Computed values

A neutral V_Pt center in RhPt2B (rhodium platinum boride) (space group Pmmn, #59) (32-atom cell, chemical potentials of the pure elements) was studied in rev-vdW-DF2 (remark: doubtful: it includes the strain energy of another functional's geometry), where its formation energy equals 1.4 eV.
Within r2SCAN, a neutral O_i center in Ag-In-Sn compound Ag15InSn4 (space group P4/mmm, #123) (periodic cell with 40 atoms) is found to have a largest shift of a host atom of 0.573 Å.
Within r2SCAN, Hg substituting for In in rock-salt InAs (space group Fm-3m) (1 in 16) is found to have a substitution energy of 0.8 eV.
Within HSE06, the (101) surface of TiAu2 (space group I4/mmm) (15.8 Å film) (remark: doubtful) is found to have a work function of 4.8 eV.
Within r2SCAN+D3(BJ), Sn2NbTeS3Se2 (space group Cm, #8) is found to have a density of 5.240 g/cm³, a mean distance to the nearest neighbour of 2.576 Å, a lattice constant a of 14.07 Å, a lattice constant b of 3.661 Å, a lattice constant c of 9.009 Å and a β of the conventional cell of 103.4 °.
A Si_Ge center in Mg3Ge2 (magnesium germanide) (space group P43212, #96) (1 out of 16) was studied in PBEsol, where its density of states within about 0.4 eV of the Fermi level equals 0.311 states/eV per atom.
Ta substituting for W (site 2 of 2) in W2V2S5Se3 (space group P3m1) (1 in 6) was studied in r2SCAN+D3(BJ), where its density of states within about 0.4 eV of the Fermi level equals 0.248 states/eV per atom, its spin polarisation near the Fermi level equals -23.71 %, its net spin moment of the cell equals 5.826 μB and its largest spin moment on one atom equals 0.993 μB.
Within HSE06, the (010) β-RbCO2 surface (11.3 Å thick film) (remark: doubtful) is found to have a work function of 4.0 eV.
Within PBEsol, Pd2AsTe (space group P-6m2, #187) is found to have a formation energy of -0.3 eV per atom.
The (001) surface of Pt2Ag (space group P21/m) (8.3 Å film) was studied in HISS+SOC, where its work function equals 4.5 eV.
Within PBEsol, a S_Cl center (12-fold site) in Ba2SrCl6 (barium strontium chloride) (space group P-62m, #189) (2.78% S-doped) is found to have a net spin moment of the cell of 1 μB and a largest spin moment on one atom of 0.708 μB.
A Si_Hg center in β-mercury(II) sulfide (1 out of 27) was studied in PBEsol (remark: doubtful), where its substitution energy equals 0.0 eV.
Within LDA, a (100) slab of schreibersite (NiFe2P) (8.9 Å thick film) is found to have a net magnetic moment of 1.1 μB per atom.
Within MACE-MPA-0 (machine-learned potential), the Pt-Cu compound Pt4Cu (space group I4/m, #87) is found to have a volume of 15 Å³ per atom.
the Ta-W-Mo compound Ta3W3Mo (space group Cm, #8) was studied in HSE06, where its density of states within about 0.4 eV of the Fermi level equals 0.541 states/eV per atom.
The (11-20) surface of ScPt4Al3 (space group R-3m) (6.4 Å film) was studied in HSE12s, where its work function equals 4.5 eV.
L12 Co3V was studied in PBEsol+DMFT, where its largest lasting moment of a d shell in the paramagnet equals 0.212 μB, its largest instantaneous moment of a d shell equals 1.844 μB and its mass enhancement of the quasiparticles equals 1.489.
V substituting for Ru in B2 RuAl (space group Pm-3m) (1 in 16) was studied in LDA (remark: doubtful: it includes the strain energy of another functional's geometry), where its substitution energy equals 0.7 eV.
Within r2SCAN+SOC, the Zr-Ta-Ru compound ZrTaRu (space group I4mm, #107) (remark: doubtful: it includes the strain energy of another functional's geometry) is found to have a formation energy of -0.4 eV per atom.
A (010) slab of Ca-Mg-Ni-In compound CaMgNi2In4 (space group Amm2, #38) (4.2 Å thick film) was studied in r2SCAN, where its density of states within about 0.2 eV of the Fermi level equals 0.522 states/eV per atom.
Within LDA, a neutral V_Te center (site 3 of 3) in ordered CdS0.625Te0.375 (space group Cm, #8) (periodic cell with 32 atoms) is found to have a computed widest gap near the Fermi level of 0.281 eV and a computed gap between filled and empty levels of 0.281 eV.
A Ta_Ti center in Ti-Ir-Al compound Ti6Ir7Al16 (space group Fm-3m, #225) (1 out of 6) was studied in optB88-vdW, where its density of states within about 0.4 eV of the Fermi level equals 0.450 states/eV per atom.
Ag4GeSb3Te8 (space group R-3m, #166) was studied in optB86b-vdW, where its density of states within about 0.4 eV of the Fermi level equals 0.317 states/eV per atom.
W4Ta2PS9Se2 (space group P1, #1) (closely spaced impurity pair) was studied in r2SCAN+D3(BJ), where its density of states within about 0.4 eV of the Fermi level equals 0.282 states/eV per atom and its interaction energy of the pair (negative for attraction) equals -0.823 eV.
A 2D slab of divanadium pentoxide (space group C2/m, #12) (number of layers: 2) was studied in rVV10, where its ionization potential equals 8.8 eV.
Within PBEsol, Cs2N3Br (space group P4/mbm) is found to have a formation energy of -0.8 eV per atom.
A (110) slab of Y5Te (yttrium telluride) (space group P4/mmm, #123) (10.7 Å thick film) was studied in LDA, where its work function equals 2.6 eV.
Within LDA (VWN), the (110) surface of Nb2CrRu (space group P4/mmm) (8.7 Å film) (remark: doubtful: it includes the strain energy of another functional's geometry) is found to have a surface energy of 3.0 J/m².
Within HSE06, a neutral O_i center in TlRuTeO6 (space group P312, #149) (periodic cell with 27 atoms) is found to have a density of states within about 0.4 eV of the Fermi level of 0.084 states/eV per atom, a spin polarisation near the Fermi level of -55.75 %, a net spin moment of the cell of 3.29 μB and a largest spin moment on one atom of 1.456 μB.
Within PBEsol, a neutral V_Y center in Y-Ru-Ni compound Y2RuNi (space group Fm-3m, #225) (32-atom cell, chemical potentials of the pure elements) is found to have a formation energy of 3.9 eV.
GaAlLi2SeTe3 (space group P1, #1) was studied in AM05, where its hole mass (harmonic mean over directions) equals 0.421 m_e and its energy of mixing from Li2Al2SeTe3 and Li2Ga2SeTe3 in the C2 structure equals 0.607 meV/atom.
Within HSE06, the (11-20) NbCrCN surface (space group R3m, #160) (4.6 Å thick film) is found to have a computed band gap of 0.0 eV.